Computed values

Pd$_9$V$_2$Ta (space group #164) by DFT (PBEsol) → mean density of states in a window of roughly ±0.4 eV centred on E$_F$ 0.763 states/eV per atom, spin polarization ratio near the Fermi energy 82.85 %, G$_H$ 100.1 GPa, VRH-averaged elastic modulus E 259.9 GPa, ω$_{max}$(Γ) of the simulation cell 233.9 cm-1, maximum local spin moment 1.753 Bohr magnetons
TaPt2 (space group Immm), at 6 GPa by r2SCAN meta-GGA → distance from tantalum to the furthest atom in its first coordination sphere 2.847 angstrom, ΔV/V$_0$ -2.069 %
Al$_3$Rh (space group #15) by N12 → mean density of states in a window of roughly ±0.2 eV centred on E$_F$ 0.404 states/eV per atom
Ni$_3$MnS$_4$ (space group #215), -0.75% biaxial strain parallel to (110) by v2-sregTM → calculated E$_g$ 0.00 eV